Computed values

SiO2 layer on Si0.75Ge0.25(001) strained to match silicon in-plane, Si dangling bond (backed by two Si and one Ge, a centre of the Pb family) with Sb in place of the Si near the interface, z = 0.9 Å into Si0.75Ge0.25, with z = 0 at interface 1 by hybrid DFT (HSE06) (remark: one site in one model; shallow levels aren't counted) -> sole stable charge state within the Si0.75Ge0.25 band gap 0.00 e